formula & space group & system & method & result & lab value \\
\hline
TaWS₄ & P6̄m2, no. 187 & - & PBE+D3(BJ) & lowest zone-center optical phonon frequency (negative if imaginary) 25.50 cm^-1 & - \\
WTeO₆ & Pmma, no. 51 & - & MACE-MPA-0 (machine-learned potential) & lowest zone-center optical phonon frequency (negative if imaginary) -130.3 cm^-1 & - \\
ZB GaAs & - & biaxial ε_∥ = -2.4%, (001) plane & PET-OMat-S (machine-learned potential) & lowest zone-center optical phonon frequency (negative if imaginary) 258.6 cm^-1 & - \\
CdZn₃S₂Se₂ & P3m1, no. 156 & biaxial ε_∥ = -2.4%, (0001) plane & PBE & lowest zone-center optical phonon frequency (negative if imaginary) 32.49 cm^-1 & - \\
SnGeSeTe & R3m, no. 160 & - & rVV10 & lowest zone-center optical phonon frequency (negative if imaginary) 57.83 cm^-1 & - \\
BaPb2P2 & P-3m1 & - & PBEsol & lowest zone-center optical phonon frequency (negative if imaginary) 43.70 cm^-1 & - \\
TaNbCN & Pmm2, no. 25 & biaxial ε_∥ = +2.4%, (010) plane & PBE & lowest zone-center optical phonon frequency (negative if imaginary) 147.6 cm^-1 & - \\
Ti3WCo8 & R3m & - & EAM (force field) & lowest zone-center optical phonon frequency (negative if imaginary) 62.87 cm^-1 & - \\
NiAs-type NiBi & P6₃/mmc, no. 194 & uniaxially strained by +1% along [0001] & PBEsol & lowest zone-center optical phonon frequency (negative if imaginary) 96.62 cm^-1 & - \\
Cu₂NCl & C2, no. 5 & - & PET-OMat-S (machine-learned potential) & lowest zone-center optical phonon frequency (negative if imaginary) 81.13 cm^-1 & - \\
SiGe & P-6m2 & +2% uniaxial strain along [11-20], other dimensions held & PBEsol & lowest zone-center optical phonon frequency (negative if imaginary) 64.00 cm^-1 & - \\
wurtzite ZnS & - & - & LDA & lowest zone-center optical phonon frequency (negative if imaginary) 70.42 cm^-1; mean electronic dielectric constant ε_∞ 6.054 & ZnS (phase not stated): electronic permittivity = 5.2 \\
CaSnO₃ & R3̄, no. 148 & - & PBEsol & lowest zone-center optical phonon frequency (negative if imaginary) 151.8 cm^-1; mean electronic dielectric constant ε_∞ 3.887; n_avg (long-wavelength limit, mean over directions) 1.971; birefringence Δn (n_e − n_o) -0.093 & - \\
Cd₂SeTe & R3m, no. 160 & biaxial ε_∥ = -1.5%, (0001) plane & PET-OMat-S (machine-learned potential) & lowest zone-center optical phonon frequency (negative if imaginary) 30.00 cm^-1 & - \\
CoNiGeSi & Pm, no. 6 & - & MACE-MPA-0 (machine-learned potential) & lowest zone-center optical phonon frequency (negative if imaginary) 127.5 cm^-1 & - \\
SrCaPt₃O₈ & R3m, no. 160 & - & MACE-MPA-0 (machine-learned potential) & lowest zone-center optical phonon frequency (negative if imaginary) 119.0 cm^-1 & - \\